Calculated properties

With r²SCAN, we obtain for substitutional Re on the Ta site (Re_Ta) in 6H-Ta2Ba4O9 in P6_3/m (1 out of 4) (remark: doubtful) an energy of substitution of 5.83 eV.

Calculations on substitutional S on the N site (S_N) (next to 6 W) in trigonal W3V2C2N3 in P3m1 (1 out of 12) with BEEF-vdW (remark: doubtful: it includes the strain energy of another functional's geometry) yield an energy of substitution of 2.81 eV.

With HSE06, we obtain for substitutional Bi on the Te site (Bi_Te) in rhombohedral ScRbTe2 in R-3m (1 out of 14) (remark: doubtful) an energy of substitution of 2.77 eV.

With LDA, we obtain for substitutional Se on the As site (Se_As) (site 1 of 2) in hexagonal Al3PAs2 in P6_3mc (1 out of 16) (remark: doubtful: it includes the strain energy of another functional's geometry) an energy of substitution of 0.37 eV.

Calculations on substitutional Cd on the Ag site (Cd_Ag) in orthorhombic AgS2 in Fmmm (1 out of 10) with r2SCAN+D3(BJ) yield an energy of substitution of -0.29 eV.

Calculations on substitutional Ti on the Hf site (Ti_Hf) in tetragonal HfSrO3 in I4/mcm (1 out of 6) with HSE06 (remark: doubtful: it includes the strain energy of another functional's geometry) yield an energy of substitution of 1.31 eV.

Calculations on substitutional Ti on the Ir site (Ti_Ir) in Cu3Au-type Ir3Nb (1 out of 24) with r2SCAN+SOC (remark: doubtful: it includes the strain energy of another functional's geometry) yield an energy of substitution of 0.10 eV.

Calculations on substitutional O on the S site (O_S) in tetragonal CuBS2 in I-42d (1 out of 16) with PBEsol yield an energy of substitution of -1.54 eV.

With TM, we obtain for substitutional Sn on the Zr site (Sn_Zr) (next to 3 C and 3 N) in trigonal TiZr2CN2 in P3m1 (1 out of 8) (remark: doubtful: it includes the strain energy of another functional's geometry) an energy of substitution of 5.48 eV.

With MACE-MPA-0+D3(BJ) (machine-learned potential), we obtain for substitutional Hf on the Sc site (Hf_Sc) (site 2 of 3) in tetragonal Sc5YN6 in P4/mmm (1 out of 20) an energy of substitution of -0.65 eV.

Calculations on substitutional Ag on the Mn site (Ag_Mn) in beta-Al9Mn3Si (1 out of 6) with AM05 (remark: doubtful: it includes the strain energy of another functional's geometry) yield an energy of substitution of 1.88 eV.

Calculations on substitutional Li on the Ti site (Li_Ti) in rock-salt TiN (1 out of 16) with PET-OMat-S (machine-learned potential) yield an energy of substitution of 1.34 eV.

With r²SCAN, we obtain for substitutional Ni on the Co site (Ni_Co) in tetragonal Ga5CoU in P4/mmm (1 out of 4) an energy of substitution of -0.17 eV.

With PET-OMat-S (machine-learned potential), we obtain for substitutional Pt on the Pd site (Pt_Pd) (site 2 of 4) in tetragonal Pd9Y2Te in P4/mmm (1 out of 36) an energy of substitution of -0.21 eV.

Calculations on W substituting for Ta in ScGe2TaO8 in I-4 (1 in 4) with PBEsol yield an energy of substitution of 3.80 eV.

With r²SCAN, we obtain for Br substituting for S in tolovkite (IrSbS) in P213 (1 in 8) an energy of substitution of 2.17 eV.